Calculated properties

Formula & Space group & Theory & Shear modulus [GPa] & Young's modulus [GPa] & Poisson's ratio & Crystallographic density D_x [g/cc] & Bulk modulus [GPa] & A^U & lab value \\
\hline
CdI2-type SiS2 & P-3m1 & r2SCAN+rVV10 & 32.4 & 78.9 & 0.22 & 2.79 & 28.0 & 9.6 & SiS2 (orthorhombic, Ibam): density = 2.02 g/cm³ \\
Sc2Cu3Au & P4mm, #99 & r2SCAN & 46.0 & 122 & 0.33 & 8.38 & 116 & 1.3 & - \\